DFT results

compound & theory & Rh-C bond length in the transition state (breaking bond) [angstrom] & carbon-hydrogen distance in the activated complex (bond being formed) [angstrom] & rigid-slab imaginary frequency at the first-order saddle point, given as a positive number [cm^-1] & net QTAIM charge on the adsorbate in the transition state [e] & ΔZPE‡ (forward) [eV] \\
\hline
Rh(CH$_3$)(CO)$_2$* + H* -> Rh(CO)$_2$* + CH$_4$* on Rh (211) & rev-vdW-DF2 & 2.23 & 1.59 & 775 & -0.23 & 0.03 \\